Computed values

LAK on r2SCAN geometries run on amorphous InGaZnO4 (cooled at 3 K/ps), Ga atom (bonded to 4 O; 3.22 Å from the defect) at interstitial H (charge +1; as a hydroxyl; nearest metals Zn at 2.5 Å, In at 2.6 Å, Ga at 2.9 Å, Zn at 2.9 Å and Zn at 3.1 Å) (remark: such values missed their lab check; a learned potential made the glass; includes a lasting rearrangement of the glass) finished: quadrupole interaction constant C_Q of the ⁷¹Ga nucleus = -13.2 MHz